DFT results

C1 Ge3 Sn2 (No. 156)
functional: MACE-MPA-0 (machine-learned potential)
bulk modulus K: 62 GPa

Zr4NiGe (I422)
functional: PBEsol
bulk modulus K: 125 GPa

Mo6 Ta5 Zr1 (No. 71)
functional: EAM (force field)
bulk modulus K: 211 GPa

TiAl2Cu2 (R-3m)
functional: MACE-MPA-0 (machine-learned potential)
bulk modulus K: 106 GPa

Sr2Ca2MgIn3 (R3m)
functional: HSE06
bulk modulus K: 30 GPa

IrSn4 (P4/nbm)
functional: r2SCAN
bulk modulus K: 80 GPa

As2 Br1 Cl1 Sr4 (No. 10)
functional: PET-OMAD-S (machine-learned potential)
bulk modulus K: 30 GPa

Fe1 Ni6 Pd2 (No. 12)
functional: PBEsol
bulk modulus K: 216 GPa

Cs4 S1 Te1 (No. 166)
functional: PBEsol
remark: doubtful: it relaxed to a cell whose proportions differ from the given one's by over 8%
bulk modulus K: 13 GPa

Cu3 Ni1 Te4 (No. 215)
functional: PBEsol
bulk modulus K: 33 GPa

Co1 Nb1 Si1 (No. 189)
functional: MACE-MPA-0 (machine-learned potential)
bulk modulus K: 220 GPa

Ga1 La1 Pt2 (No. 194)
functional: PBEsol
bulk modulus K: 113 GPa

As3 Cu2 Ga6 P1 Te4 (No. 42)
functional: PET-MAD-S 1.6+D3(BJ) (machine-learned potential)
bulk modulus K: 60 GPa

Co4 Sn6 Y1 (No. 121)
functional: PBEsol
bulk modulus K: 116 GPa

Cu1 Pd9 Pt2 (No. 123)
functional: PBEsol
bulk modulus K: 216 GPa

ZrWSi (Pnma)
functional: PET-MAD-S 1.6 (machine-learned potential)
bulk modulus K: 180 GPa

Pd6Au2Ag (C2/m)
functional: PBEsol
bulk modulus K: 187 GPa

Ga1 In3 Se4 (No. 6)
functional: SevenNet-0+D3(BJ) (machine-learned potential)
bulk modulus K: 32 GPa

Mg1 Se2 Sr1 (No. 166)
functional: PBEsol+D3
bulk modulus K: 56 GPa

Cs1 Se2 Ti1 (No. 15)
functional: SevenNet-0 (machine-learned potential)
bulk modulus K: 12 GPa

Al2 As4 In3 Sb1 (No. 8)
functional: MACE-MPA-0+D3(BJ) (machine-learned potential)
bulk modulus K: 62 GPa

Rb2Al3 (I4/mmm)
functional: MACE-MPA-0 (machine-learned potential)
bulk modulus K: 17 GPa

Ag1 Sc1 Te2 (No. 164)
functional: PET-MAD-S 1.6+D3(BJ) (machine-learned potential)
bulk modulus K: 59 GPa

C2 La2 O1 (No. 15)
functional: PBEsol
bulk modulus K: 76 GPa

cubic SrTiO3
functional: AM05
bulk modulus K: 186 GPa
measured: bulk modulus 176 GPa (298 K, isothermal)

Fe1 Ti2 (No. 139)
functional: MACE-MPA-0 (machine-learned potential)
bulk modulus K: 147 GPa

Ca2MoN3 (P-1)
functional: MACE-MPA-0+D3(BJ) (machine-learned potential)
bulk modulus K: 85 GPa

Co1 Pt1 W2 (No. 139)
functional: PBEsol
bulk modulus K: 315 GPa

In2 Ru1 Zr6 (No. 189)
functional: r2SCAN
bulk modulus K: 106 GPa

zinc-blende AlP (No. 216)
functional: PBEsol
bulk modulus K: 87 GPa
measured: bulk modulus 95 GPa

Ag1 Cu1 Na1 P1 S4 (No. 82)
functional: PET-OMat-S (machine-learned potential)
bulk modulus K: 49 GPa

S1 Se1 Zn2 (No. 122)
functional: PBEsol
bulk modulus K: 72 GPa